{"formula": "twofold-coordinated N with a dangling bond (bonded to two Si) near Si₃N₄/Al₀.₂₅Ga₀.₇₅N interfaces on polar Al₀.₂₅Ga₀.₇₅N faces", "case": "5.5 Å into the amorphous Si3N4 from interface 1, the metal face, (0001), of Al0.25Ga0.75N against Si3N4, total charge 0, reaction: N• + H2 → N-H + H", "xc": "LC-ωPBE", "remark": "one path at one site in one model; an end point may not be fully relaxed; more than one step, with one saddle converged; not checked against measurements", "forward reaction barrier [eV]": 0.11}
{"formula": "Rh(acac)(CO)₂/H₂ thermal ALD process for Rh on Rh(111)", "case": "doses: 10 Pa for 2 s then 100 Pa for 10 s, with 5 s purges, acac: acetylacetonate", "xc": "a mean-field microkinetic model on rev-vdW-DF2 (worse than guessing on published processes)", "remark": "this model missed its lab check; the model has no sink for the precursor's carbon, so any that stays limits growth; no sign that the precursor is stable; the precursor may go on decomposing, so the real window may end far lower; the film may be impure; the window has gaps", "maximum deposition temperature within the ALD window, scanned from 50 to 400 °C [°C]": 275}
{"formula": "one Cs atom on free-standing monolayer 1H-MoS2 with two S vacancies, one in each face and as close as they can be", "xc": "r²SCAN+rVV10", "remark": "not checked against measurements; assumes that the spin changes freely", "penetration barrier through the sheet from the landing site [eV]": 8.68}
{"formula": "dissociative (e,2e) reaction of gas-phase GaF₂Cl leading to neutral GaF₂ and the Cl⁺ ion", "xc": "CCSD(T)//ωB97X-D3(BJ)", "remark": "not checked against measurements", "thermochemical reaction threshold ΔE(0 K) [eV]": 17.07}
{"formula": "HF-mediated B–O bond scission in the B₂O₃ model cluster B(OH)₂-OB(OH)₂ in water", "case": "3 further explicit waters, etchant at 1 mol/L, an alternative to the lowest path found, associative path", "xc": "DLPNO-CCSD(T)/CBS//B3LYP-D4 plus ωB97M-V/SMD solvation", "remark": "this method missed its lab check", "ΔG‡(25 °C, largest rise from reactants or any earlier minimum) [kJ/mol]": 65.4}
{"formula": "interstitial F at the Σ11 (113)[1-10] symmetric tilt grain boundary in fluorite CoSi2", "case": "1.07 solute atoms per nm²", "xc": "LAK + Landauer transport", "remark": "the same calculation in r2SCAN missed its lab check on pure metals' clean boundaries; may not be converged", "solute-induced increase in specific grain boundary resistance [fΩ m²]": -0.22, "specific resistance [fΩ m²]": 1.84, "⟨R⟩, average electron reflection probability [%]": 59.4, "area-normalized Landauer conductance [×10¹⁵ S/m²]": 0.3225}
{"formula": "pristine TiN(100)", "case": "trimethylamine adsorbed, 1.16 nm² cell", "xc": "rev-vdW-DF2//r²SCAN+rVV10", "remark": "not checked against measurements", "adsorption energy of the intact molecule, negative when bound [eV]": -0.97}
{"formula": "reaction of adsorbed NH with adsorbed O to give adsorbed OH and adsorbed N on the Si-terminated (101̄2) surface of NbSi₂", "xc": "r²SCAN+rVV10//rev-vdW-DF2", "remark": "not checked against measurements; the surface itself rearranges", "energy of reaction with all species adsorbed separately [eV]": 0.83}